Computed values

- third transition state in the aqueous cleavage of the Si-N bond of Si(NH2)2F-NHSiH3 (a cluster model of silicon nitride) by acid hydrolysis with H3O⁺, 2 further explicit waters, etchant at 1 mol/L, associative path; at this point: Si-O forms: B3LYP-D4/C-PCM Si-N bond distance (bond to the leaving group) 1.717 Å, absolute value of the imaginary frequency 79 cm-1, forming Si–O bond distance 2.958 Å, forming bond–leaving group bond angle 177 °
- 4H-carborundum, Ca on the Si site, at the 2a Wyckoff position with 4 C nearest neighbours, average distance 1.88 Å: DD-RSH-CAM distance between Ca and its nearest neighbor C in the -2 charge state 2.23 Å, displacement of Ca from the lattice site in charge state -2 0.08 Å
- T-phase (P42/nmc) Hf$_{0.5}$Zr$_{0.5}$O$_2$ (112) film with 8 layers of metal ions and vacuum on both sides, alternating Hf/Zr planes, coverage of 1 O_ads (peroxo) per 37 Å² per side, indexed to a 3.6 × 3.6 × 5.2 Å cell: one-shot HSE06 on r²SCAN+rVV10 orbitals and geometries (remark: not checked against measurements; rough, as the bare film leaves this phase) ΔE$_{rxn}$ for bare film + O$_2$ → surface peroxide, per O added (negative if exothermic) 0.090 eV
- amorphous Hf$_2$Si$_2$O$_5$N$_2$ network, reaction Hf-O + H2O → Hf-OH + H-O of one molecule with one Hf-O bond, at one 1.89 Å bond picked as typical, with the attacked Hf bonded to 3 O and 2 N, and the leaving O to 1 Si and 1 Hf at an angle of 157° to the bond: r²SCAN on r²SCAN+rVV10 geometries (remark: not checked against measurements; a learned potential made the glass; the search is unsure in glasses with a metal) energy of the molecular precursor state relative to the gas-phase molecule plus the empty glass -0.27 eV